Calculated properties

transition-state theory on rev-vdW-DF2//r2SCAN+rVV10 run on clean TiN(100), reaction W(CO)6 → W(CO)5* + CO* at a full inhibitor layer of aniline (bound by aniline → C6H6N* + ½ H2; 4.5 per nm²), at a gas pressure of 10 Pa, in a 1.78 nm² simulation cell (remark: not checked against measurements; an unconfirmed saddle; with estimated vibrations) finished: log10 of the reverse rate constant in s⁻¹ (250 °C) = 3.1
transition-state theory on r2SCAN+rVV10 run on pristine Ru(0001), reaction C8H17S* → C8H17* + S* at a full inhibitor layer of 1-octanethiol (bound by OctSH → C8H17S* + ½ H2; 5.7 per nm²), in-plane cell area 1.57 nm² (remark: this method missed its lab check on layers' densities and losses; the products may lie far above their lowest places; with estimated vibrations) finished: log10 of the reverse rate constant in s⁻¹ (250 °C) = 10.2
transition-state theory on HSE06-D3(BJ)//r2SCAN+rVV10 run on amorphous HfO2 with a surface F density of 6.7 nm⁻², reaction HfCl4 → HfCl3* + Cl*, at a gas pressure of 10 Pa, in a 1.19 nm² simulation cell (remark: r2SCAN+rVV10 missed its lab check on sticking probabilities; a lower path may exist; an unconfirmed saddle; one patch of a glass that a learned potential made; the saddle may be that of another motion; the slab has a lower form; with estimated vibrations) finished: log10 of the reverse rate constant in s⁻¹ (250 °C) = 7.5
transition-state theory on r2SCAN+rVV10 run on bare Mo(110), reaction Ru(acac)2(CO)2 → C12H13O6Ru* + H* (by C-H scission; Ru(acac)2(CO)2 = bis(acetylacetonato)dicarbonylruthenium), 1.54 nm² cell, gas at 10 Pa (remark: this method missed its lab check on sticking probabilities; a lower path may exist; with estimated vibrations) finished: log10 of the reverse rate constant in s⁻¹ (250 °C) = -2.8, log10 of the reaction probability per collision (250 °C) = 0.0
transition-state theory on optB88-vdW//r2SCAN+rVV10 run on bare W(110), reaction [C3H2N2]H* + MoCl5 → [C3H2N2]MoCl4* + HCl at a full inhibitor layer of imidazole (bound by imidazole → C3H3N2* + ½ H2; 6.1 per nm²), 1.48 nm² cell, gas at 10 Pa (remark: not checked against measurements; each molecule is taken to wait as the bound ion; from a constrained structure, not a true saddle; with estimated vibrations) finished: log10 of the reverse rate constant in s⁻¹ (400 °C) = 5.4, log10 of the reaction probability per collision (400 °C) = -1.4